Calculated properties

r²SCAN+rVV10 gives initially bare AlN(10-10), after replacing 3.2 N per nm² by 3 Cl each (0.93 nm² cell) (remark: from a provisional projection) a pre-modification mean ICOHP of the back bonds to N that survive, at surface Al that becomes bonded to 2 added Cl of -5.95 eV and a mean ICOHP per intact Al–N back bond in the modified surface, surface Al carrying 2 added Cl of -5.09 eV.